CuCd2ScTe4 [I-42m, tetragonal] by DFT (LDA) → electron effective mass m* 0.49 m0
K2LiTiCl6 [P-3m1, trigonal] by PBEsol0 → total magnetic moment per atom 0.1 μB per atom
Ba2La2O5 [P2_1/c, monoclinic], +0.75% biaxial strain in the (001) plane by PET-OMat-S (machine-learned potential) → energy difference ΔE with respect to the unstrained lattice 0.743 meV atom⁻¹, mean biaxial stress (tension positive) 0.843 GPa
MnTaMoIr [F-43m, cubic] by PET-OMat-S (machine-learned potential) (remark: without LO-TO splitting) → highest Γ-point phonon frequency 192 cm^-1